First-principles data

Q: What does r²SCAN give for TcNi (space group P4/mmm)?
A: The net spin moment is 0.00 Bohr magnetons per atom.

Q: What does r²SCAN give for Pd<sub>24</sub>La<sub>2</sub>Na<sub>2</sub>As<sub>16</sub>O (space group Amm2) (no spin)?
A: The theoretical density is 8.98 g/cm^3, the cohesive energy E<sub>c</sub> is 4.01 eV per atom and the DOS(E<sub>F</sub>) is 0.448 per eV per atom.

Task: estimate the r²SCAN result for the (101) surface of Ho6Ni2Ga (space group Immm) (no spin).
Answer: γ<sub>surf</sub> 1.19 J m⁻²

Q: What does r²SCAN give for Al<sub>4</sub>Ni<sub>2</sub>Li<sub>3</sub> (0001) (space group P-3m1) (no spin)?
A: The γ<sub>surf</sub> is 0.81 J m⁻².